GGA-PBEsol run on LaY2RhPd2Al3 (space group Amm2) finished: density of states within about 0.2 eV of the Fermi level = 0.685 states/eV per atom
MACE-MPA-0 (machine-learned potential) run on WTiK₂N₄ (space group I4̄) finished: lowest optical phonon at the zone centre (negative if imaginary) = 59.49 cm⁻¹
GGA-PBEsol run on In4GaPSb4 (space group R3m) finished: formation energy = -0.03 eV/atom
r²SCAN run on La4SnSe3 (space group I4/mmm) finished: volume = 30.4 Å³/atom
r²SCAN+D3(BJ)-ATM run on Ti₄N₂O₅ (space group I4cm), constrained to the Zr₄N₂O₅ lattice finished: calculated band gap = 1.73 eV
GGA-PBEsol run on PbPdF₆ (space group R3̄m) finished: volume = 13.3 Å³/atom
vdW-DF-cx run on LaCuO3 (space group R-3c), +0.5% biaxial strain in the (0001) plane finished: calculated band gap = 0.00 eV
PET-OMat-S (machine-learned potential) run on AlZn₂Pt (space group P6₃/mmc) finished: shear modulus (Hill average) = 46.13 GPa, Young's modulus (Hill average) = 122.5 GPa, elastic constant C11 = 210.0 GPa, elastic constant C12 = 106.4 GPa, elastic constant C13 = 65.78 GPa, elastic constant C33 = 180.3 GPa
HSE run on ZrSn₂Se₅Te (space group P3m1) finished: calculated band gap = 0.00 eV
r²SCAN run on Ge₂Si₁₁C (space group Imm2), under 3 GPa pressure finished: longest distance from Ge to its first shell of neighbours = 2.341 Å, change in volume = -2.771 %
HSE12s+SOC run on W2Ti2S3Te5 (space group P3m1) finished: calculated band gap = 0.00 eV
MS2 run on CaBa₂NAs (space group P4/mmm) finished: volume = 28.1 Å³/atom
mBJ run on Al₂PAs (space group Pmn2₁) (remark: doubtful) finished: mean electron effective mass = 0.35 m_e
GGA-PBEsol run on Ba6SnO8 (space group Fm-3m) finished: mean electron effective mass = 0.41 m_e
GGA-PBEsol run on MgPb₂STeSe (space group Cm) finished: hole mass (harmonic mean over directions) = 0.264 m_e, shear modulus (Hill average) = 22.84 GPa, Young's modulus (Hill average) = 59.27 GPa, Poisson's ratio (Hill average) = 0.298, longitudinal speed of sound in a polycrystal = 3.358 km/s
r²SCAN run on CuPdAsO (space group P4/nmm), (001) plane strained biaxially by +1.5%, remaining dimensions unchanged (remark: doubtful) finished: energy relative to the unstrained cell = 5.634 meV/atom
rMS-RPBEl run on InAu₂Sb (space group P4/mmm) finished: volume = 22.8 Å³/atom
PET-OMat-S (machine-learned potential) run on Al₆VTa (space group Cmmm), -2% biaxial strain parallel to (010) finished: volume = 14.9 Å³/atom
PBEsol+DMFT run on Pt₃WTi₂ (space group P3m1) finished: largest lasting moment of a d shell in the paramagnet = 0.269 μB, largest instantaneous moment of a d shell = 1.647 μB, mass enhancement of the quasiparticles = 1.159
HSE run on Al₂Cu₂NiPtTi₂ (space group P4̄m2) finished: calculated band gap = 0.00 eV
mTASK run on SnSrTeO₆ (space group P312) finished: calculated band gap = 4.78 eV
GGA-PBEsol run on RbNCO (space group R3m), constrained to the KNCO lattice finished: lowest optical phonon at the zone centre (negative if imaginary) = 145.3 cm⁻¹, mean electronic relative permittivity = 2.240, long-wavelength refractive index (mean over directions) = 1.497, birefringence (extraordinary less ordinary index) = 0.244
r²SCAN run on InGa4N2As3 (space group Imm2) finished: density = 5.831 g/cm³, mean distance to the nearest neighbour = 2.248 Å, lattice constant a = 3.756 Å, lattice constant b = 3.804 Å, lattice constant c = 25.77 Å, mean distance from the N site to its 4 nearest neighbours = 2.114 Å
PET-OMat-S (machine-learned potential) run on In₃Co₃Pt₂ (space group P6̄2m) finished: lowest optical phonon at the zone centre (negative if imaginary) = 38.61 cm⁻¹
GGA-PBEsol run on NiCo₂Fe₂ (space group R3m), -1.2% biaxial strain parallel to (0001) (remark: doubtful) finished: net magnetic moment = 1.65 μB/atom
r²SCAN run on CaCoNiSi2 (space group P42/mmc) finished: reflectance at 589 nm = 47.52 %, refractive index at 589 nm = 2.211, extinction coefficient at 589 nm = 2.558, refractive index at 193 nm = 1.814, extinction coefficient at 193 nm = 1.629
GGA-PBEsol run on Ga₄ZnAu₃Sr₂ (space group P4̄m2) finished: formation energy = -0.56 eV/atom
BEEF-vdW run on SnSb₄Se₇ (space group P3̄m1) finished: calculated smallest direct gap = 0.397 eV
r²SCAN run on Lu₂Ba₃O₆ (space group I4/mmm) finished: calculated smallest direct gap = 2.878 eV
HSEsol run on GaCo₄Pt₄ (space group I4/mmm) finished: calculated band gap = 0.00 eV
r²SCAN run on GaHgZr₂ (space group P4/mmm), constrained to the Zr₂HgAl lattice finished: density of states within about 0.2 eV of the Fermi level = 0.687 states/eV per atom, mean Fermi velocity = 4.364 10⁵ m/s
MACE-MPA-0 (machine-learned potential) run on Mn₂LuBaO₆ (space group P4/mmm) finished: bulk modulus = 163 GPa